1. Zr<sub>2</sub>AlSb<sub>3</sub> (001) surface (P-4m2): r2SCAN+rVV10 electron work function 4.77 eV
2. WAlB (111) surface (Cmcm): r²SCAN electron work function 4.41 eV
3. CsRu2P2 (I4/mmm), (001) surface: GGA-PBE electron work function 1.00 eV
4. PdBi2 (Fm-3m), (110) surface: r2SCAN+rVV10 electron work function 4.23 eV